DFT results

r²SCAN+rVV10 gives Cs2CdGeTe4 in No. 29 a density of 5.01 g/cm³, an energy above competing phases of 25 meV/atom and a cohesive energy of 2.85 eV/atom.